Computed values

unsupported w-AlN(0001) film (P6_3mc, 6 cation layers), OH⁻/H⁺ adsorbed on the positive/negative polar surface, 1 of each per 2×2 supercell of area 33 Å² by r2SCAN+rVV10 (remark: not checked against measurements; it may have no barrier to the lower form; only metastable) -> average bond length in cation layer 1 from the positive polar surface 1.899 Å, average bond length in cation layer 2 from the positive polar surface 1.865 Å, average bond length in cation layer 3 from the positive polar surface 1.855 Å, average bond length in cation layer 4 from the positive polar surface 1.844 Å, average bond length in cation layer 5 from the positive polar surface 1.843 Å, average bond length in cation layer 6 from the positive polar surface 1.841 Å